{"compound": "Ta4N3", "space_group": "I4/mmm", "system": "interstitial F, under 1 bar each of HF and H2, if no compound forms", "method": "RPBE on rescaled r²SCAN geometries", "remark": "not checked against measurements", "log10 of the solubility in F atoms per host atom (100 °C)": -47.6, "log10 of the solubility in F atoms per host atom (400 °C)": -28.5, "log10 of the solubility in F atoms per host atom (800 °C)": -19.5}
{"compound": "MoP (molybdenum phosphide)", "space_group": "P-6m2", "system": "interstitial fluorine atom, P_F2 = 1 bar, solid solution only, compounds not considered", "method": "PBEsol on rescaled r²SCAN geometries", "remark": "not checked against measurements", "log10 of the solubility in F atoms per host atom (100 °C)": -20.6, "log10 of the solubility in F atoms per host atom (400 °C)": -13.6, "log10 of the solubility in F atoms per host atom (800 °C)": -10.3}